Calculated properties

Task: estimate the DFT (r2SCAN) result for YScGe2O7 (C2).
Answer: hole mass (harmonic mean over directions) 1.904 m_e, shear modulus (Hill average) 46.58 GPa, Young's modulus (Hill average) 125.5 GPa, Poisson's ratio (Hill average) 0.347 and longitudinal speed of sound in a polycrystal 6.653 km/s

Q: What does hybrid DFT (HSE06) give for SrHfGe2O6 (F-43m) (in the unit cell of SrHfPb2O6) (remark: doubtful)?
A: The hole mass (harmonic mean over directions) is 1.421 m_e.

Task: estimate the vdW-DF-C09 result for C2H8N4O3 (P21/c) (at 1 GPa) (remark: doubtful).
Answer: hole mass (harmonic mean over directions) 3.556 m_e

Task: estimate the DFT-PBEsol result for Ca2NiPdO6 (calcium nickel palladium oxide) (R-3) (R-3 site ordering, fraction of unlike pairs = 100%) (remark: doubtful).
Answer: hole mass (harmonic mean over directions) 5.937 m_e